DFT results

H₂/porous h-BN (one molecule, free-standing monolayer, one six-atom ring removed, one H on each of the 6 pore-edge atoms) by RPBE-D3(0) on r2SCAN+rVV10 geometries (remark: r2SCAN+rVV10 missed its lab check on the few such cases measured; partly strain, at r2SCAN+rVV10's lattice constant) -> energy relative to the free gas (at the transition state for passing through) 0.47 eV, barrier to pass through the sheet from its physisorption well 0.54 eV
individual Cl₂ molecule on an unsupported graphene monolayer containing a single-ring six-vacancy cluster with 6 N_C substitutions on its rim by r2SCAN+rVV10 (remark: r2SCAN+rVV10 missed its lab check on the few such cases measured) -> energy relative to the free gas (at the transition state for passing through) 0.78 eV, adsorption energy (in its physisorption well, negative if bound) -0.400 eV, energy relative to the free gas (in its well within the opening) 0.237 eV, barrier to pass through the sheet from its physisorption well 1.18 eV, barrier from its well within the opening to the highest point of its way through 0.54 eV
single Ar atom interacting with a perfect free-standing graphene monolayer by HSE06-D3(BJ) on r2SCAN+rVV10 geometries (remark: r2SCAN+rVV10 missed its lab check on the few such cases measured; bonds of the sheet break open; partly strain, at r2SCAN+rVV10's lattice constant) -> energy relative to the free gas (at the transition state for passing through) 19.61 eV, barrier to pass through the sheet from its physisorption well 19.71 eV
CH₄ (one molecule) on hexagonal bilayer SiO₂ (free-standing, no defects) by r2SCAN+rVV10 (remark: r2SCAN+rVV10 missed its lab check on the few such cases measured) -> energy relative to the free gas (at the transition state for passing through) 1.83 eV, adsorption energy (in its physisorption well, negative if bound) -0.131 eV, energy relative to the free gas (in its well within the opening) 0.299 eV, barrier to pass through the sheet from its physisorption well 1.96 eV, barrier from its well within the opening to the highest point of its way through 1.53 eV
one Kr atom on free-standing monolayer h-BN with a six-atom hole (one ring) whose 6 rim atoms each carry one H by r2SCAN+rVV10 (remark: r2SCAN+rVV10 missed its lab check on the few such cases measured) -> energy relative to the free gas (at the transition state for passing through) 2.12 eV, adsorption energy (in its physisorption well, negative if bound) -0.136 eV, barrier to pass through the sheet from its physisorption well 2.26 eV
one He atom on free-standing graphene with a divacancy whose 4 rim atoms are replaced by O by r2SCAN+rVV10 (remark: r2SCAN+rVV10 missed its lab check on the few such cases measured) -> energy relative to the free gas (at the transition state for passing through) 1.29 eV, adsorption energy (in its physisorption well, negative if bound) -0.020 eV, barrier to pass through the sheet from its physisorption well 1.31 eV